Calculated properties

amorphous-phase InGaZnO4, H atom (neighbours Zn at 1.89 Å (which has 3 O), In at 2.12 Å (4 O), In at 2.16 Å (4 O), In at 2.17 Å (5 O); nearest O at 2.60 and 2.63 Å) at an O vacancy holding one H (charge 0; as H on metal; the missing O was bonded to 3 In and 1 Zn; nearest metals Zn at 1.8 Å, In at 1.9 Å, In at 2.3 Å, In at 2.3 Å and Ga at 3.5 Å); r2SCAN meta-GGA (remark: not checked against measurements; a learned potential made the glass; it may ionize in a larger cell; this form is never the stable one in HSE06); isotropic ¹H hyperfine coupling: 128 MHz; principal ¹H hyperfine value (smallest in size): 121 MHz; principal ¹H hyperfine value (middle in size): 124 MHz; principal ¹H hyperfine value (largest in size): 139 MHz
amorphous Ga-Zn-O with Ga:Zn = 1:5, H atom (neighbours Ga at 1.58 Å (which has 3 O), Zn at 1.76 Å (3 O); nearest O at 2.44 and 2.60 Å) at an O vacancy holding one H (charge 0; as H on metal; the missing O was bonded to 2 Ga and 1 Zn; nearest metals Ga at 1.8 Å, Ga at 1.8 Å, Zn at 1.9 Å, Zn at 3.3 Å and Zn at 3.4 Å); r2SCAN meta-GGA (remark: not checked against measurements; a learned potential made the glass; it may ionize in a larger cell; this form is never the stable one in HSE06); isotropic ¹H hyperfine coupling: 106 MHz; principal ¹H hyperfine value (smallest in size): 101 MHz; principal ¹H hyperfine value (middle in size): 102 MHz; principal ¹H hyperfine value (largest in size): 114 MHz
amorphous-phase Ga2O3, H atom (neighbours Ga at 1.59 Å (which has 3 O), Ga at 2.19 Å (4 O); nearest O at 2.46 and 2.58 Å) at an O vacancy holding one H (charge 0; as H on metal; the missing O was bonded to 3 Ga; nearest metals Ga at 1.9 Å, Ga at 2.1 Å, Ga at 2.1 Å, Ga at 3.1 Å and Ga at 3.6 Å); HSE06 on r2SCAN geometries (remark: not checked against measurements; a learned potential made the glass; this form is never the stable one in HSE06); isotropic ¹H hyperfine coupling: 3.6 MHz; principal ¹H hyperfine value (smallest in size): 2.6 MHz; principal ¹H hyperfine value (middle in size): 3.0 MHz; principal ¹H hyperfine value (largest in size): 5.3 MHz
amorphous indium gallium zinc oxide with an atomic ratio of In:Ga:Zn = 1:2:1, H that isn't a hydroxyl's at an O vacancy holding one H (charge 0; with one electron trapped on metals); HSE06 on r2SCAN geometries (remark: not checked against measurements; a learned potential made the glass; such forms are almost never the stable ones; some sites may ionize in a larger cell; some sites have a separate and much higher structure than the next lower charge's); isotropic ¹H hyperfine coupling (mean over 21 sites): 43 MHz; isotropic ¹H hyperfine coupling (lowest of 21 sites): -3.0 MHz; isotropic ¹H hyperfine coupling (highest of 21 sites): 134 MHz; scatter (1σ) of the isotropic ¹H hyperfine coupling (over 21 sites): 42 MHz; isotropic ¹H hyperfine coupling (mean over the 5 sites where it's bonded to 1 Ga): 19 MHz